## SnSi4C3Ge2 (P3m1)
GFN1-xTB (tight binding) results
volume: 15.5 Å³/atom

## Sr2BN2Br (R-3m), -3% biaxial strain in the (0001) plane
revPBE+D3(BJ) results
volume: 20.6 Å³/atom

## CuPt-ordered InGaP2 (R3m)
GFN1-xTB (tight binding) results
volume: 24.1 Å³/atom

## Ga3Te2S (P-3m1), P-3m1 atomic arrangement with 17% mixed pairs
PBEsol results
volume: 22.0 Å³/atom